Computed values

Task: estimate the a calculation of effective masses (r2SCAN on HSE06's structure, without spin-orbit coupling) result for hexagonal Rb4ZnSbCl3 (space group P63/mmc, no. 194) (remark: or more).
Answer: electron effective mass in the heaviest direction 50 m₀ and effective hole mass mh* along the direction of largest mass 50 m₀

Task: estimate the r2SCAN+rVV10 result for trigonal TiSb2O6 (space group P3, no. 143) (remark: or more).
Answer: electron effective mass in the heaviest direction 50 m₀

Task: estimate the r2SCAN+rVV10 result for hexagonal W2XeS4 (space group P-6m2, no. 187) (remark: or more).
Answer: electron effective mass in the heaviest direction 50 m₀

Q: What does r2SCAN+rVV10 give for tetragonal Bi2Zn5S8 (space group P-4m2, no. 115) (remark: or more)?
A: The electron effective mass in the heaviest direction is 50 m₀ and the effective hole mass mh* along the direction of largest mass is 50 m₀.